First-principles data

Q: What does r²SCAN give for a largely disordered Ba gate on a-ZrO2, interfacial oxygen 7 nm⁻² (remark: a learned potential made the glass)?
A: The Φ_m,vac (separated metal slab) is 2.624 eV.

Task: estimate the r2SCAN+rVV10 with HSE06 band edges result for orthorhombic P (010)/monoclinic LaTaO4 (100).
Answer: E_v(P) - E_v(LaTaO4) 2.52 eV and E_c(P) - E_c(LaTaO4) -2.09 eV

Q: What does r2SCAN+rVV10 with HSE06 band edges give for HfO2 (001) [Pbca]/SiO2 (110) [I-42d]?
A: The E_v(HfO2) - E_v(SiO2) is 0.88 eV and the E_c(HfO2) - E_c(SiO2) is -0.93 eV.

Q: What does HSE06 with spin–orbit coupling give for Hg0.25Mg0.75S0.0625Se0.9375/Hg0.0625Cd0.5625Mg0.375Se on Hg0.625Zn0.375Se(001)?
A: The E_c(Hg0.0625Cd0.5625Mg0.375Se) - E_c(Hg0.25Mg0.75S0.0625Se0.9375) is -0.126 eV, the E_v(Hg0.25Mg0.75S0.0625Se0.9375) - E_v(Hg0.0625Cd0.5625Mg0.375Se) is -0.175 eV, the calculated E_g(Hg0.25Mg0.75S0.0625Se0.9375) is 2.206 eV and the calculated E_g(Hg0.0625Cd0.5625Mg0.375Se) is 1.905 eV.

Q: What does r2SCAN with HSE06 band edges give for a crystalline V3AlC4 gate on a-ZrO2, interfacial oxygen 4.5 nm⁻² (remark: a learned potential made the glass; doubtful)?
A: The Schottky barrier height for holes is 4.077 eV.

Q: What does r2SCAN+rVV10 give for hexagonal TaB2 (10-11) on a hexagonal NiAs (10-10) substrate?
A: The work of separation per unit area is 1.94 J/m², the shortest film–substrate distance is 2.04 angstrom and the ΔΦ (TaB2 relative to NiAs) is -0.57 eV.

Q: What does r²SCAN give for a crystalline Zr gate on a-ZrO2 (remark: a learned potential made the glass; this method failed its lab check)?
A: The eWF is 3.576 eV.

Task: estimate the r2SCAN+rVV10 result for Fm-3m NiSi2(110) on Pm-3m BaSnO3(100).
Answer: shortest film–substrate distance 1.69 angstrom and interfacial dipole energy 0.41 eV

Q: What does r2SCAN+rVV10 give for Re (0001) in contact with Ti-terminated TiB2 (0001) (aluminium diboride type)?
A: The interface separation energy is 5.38 J/m², the work of adhesion (limited to the metal's work of cohesion) is 5.38 J/m², the wetting angle is 47 ° and the interface spacing is 2.34 angstrom.

Task: estimate the r2SCAN with dielectric-dependent hybrid r2SCAN band edges result for epitaxial HfO2 on Si (100), with 4 added O atoms (remark: this method failed its lab check).
Answer: E_v(Si) - E_v(HfO2) 4.86 eV and IPE threshold 1.50 eV

Task: estimate the r²SCAN result for Pt3Si on amorphous Al2O3 (remark: a learned potential made the glass).
Answer: Φ_m,vac (separated metal slab) 5.137 eV and unrelaxed work of separation 1.319 J/m²

Q: What does r²SCAN give for Ru3Ta on amorphous SiO2 (remark: a learned potential made the glass)?
A: The eWF is 4.343 eV, the Φ_m,vac (separated metal slab) is 4.327 eV and the unrelaxed work of separation is 1.329 J/m².

Q: What does r²SCAN give for a crystalline MoTiN2 gate on a-HfO2, interfacial oxygen 4.5 nm⁻² (remark: a learned potential made the glass; this method failed its lab check)?
A: The eWF is 5.324 eV.

Task: estimate the r2SCAN+rVV10 result for trigonal ZrTe2 (0001) on a hexagonal MoS2 (0001) substrate (remark: this method failed a lab check: work of separation).
Answer: work of separation per unit area 0.27 J/m²

Q: What does r2SCAN+rVV10 give for orthorhombic NbB (010) on a trigonal ZrTe2 (0001) substrate?
A: The work of separation per unit area is 2.01 J/m², the shortest film–substrate distance is 2.82 angstrom and the ΔΦ (NbB relative to ZrTe2) is -1.22 eV.

Task: estimate the r²SCAN result for a TiRe/AlGaN2 (000-1) Schottky contact.
Answer: specific interface energy γ_i 1.03 J/m²

Task: estimate the r2SCAN+rVV10 result for Fd-3m Ge(100) on I-42d MgGeP2(001) (remark: this method missed its lab check).
Answer: E_v(Ge) - E_v(MgGeP2) 1.02 eV and E_c(Ge) - E_c(MgGeP2) -0.30 eV

Task: estimate the r2SCAN+rVV10 result for hexagonal Ni3N (0001) on a rhombohedral Bi2Se3 (0001) substrate (remark: this method failed a lab check: work of separation).
Answer: work of separation per unit area 1.82 J/m²

Task: estimate the a dielectric-dependent hybrid with spin–orbit coupling result for the SrZr0.5Sn0.5O3/SrZrO3 interface grown on PbSnO3(001) (remark: this method failed a lab check: barrier for electrons).
Answer: E_c(SrZrO3) - E_c(SrZr0.5Sn0.5O3) -0.671 eV

Q: What does a dielectric-dependent hybrid with spin–orbit coupling give for the β-(Al0.125Ga0.875)2O3/β-(Al0.375Ga0.625)2O3 interface grown on β-Al0.5Ga1.5O3(001)?
A: The E_c(β-(Al0.375Ga0.625)2O3) - E_c(β-(Al0.125Ga0.875)2O3) is 0.459 eV, the calculated E_g(β-(Al0.125Ga0.875)2O3) is 5.348 eV and the calculated E_g(β-(Al0.375Ga0.625)2O3) is 5.868 eV.

Task: estimate the HSE06 with spin–orbit coupling result for ZnSe/Zn0.6875Mg0.3125S0.0625Se0.9375 on ZnSe(001).
Answer: E_c(Zn0.6875Mg0.3125S0.0625Se0.9375) - E_c(ZnSe) 0.034 eV, E_v(ZnSe) - E_v(Zn0.6875Mg0.3125S0.0625Se0.9375) 0.268 eV, calculated E_g(ZnSe) 2.323 eV and calculated E_g(Zn0.6875Mg0.3125S0.0625Se0.9375) 2.626 eV

Q: What does r2SCAN+rVV10 with HSE06 band edges give for P-4m2 InGaP2(100) [zincblende (110)] on Fm-3m K2Te(110)?
A: The E_v(InGaP2) - E_v(K2Te) is 0.81 eV and the E_c(InGaP2) - E_c(K2Te) is -0.19 eV.

Task: estimate the r2SCAN+rVV10 result for P-6m2 NbN(10-10) on R-3m KSmS2(10-14).
Answer: shortest film–substrate distance 2.34 angstrom and interfacial dipole energy 1.51 eV

Q: What does r2SCAN+rVV10 with HSE06 band edges give for F-43m BAs(110) on F-43m InSb(110)?
A: The E_v(BAs) - E_v(InSb) is 0.17 eV and the E_c(BAs) - E_c(InSb) is 1.84 eV.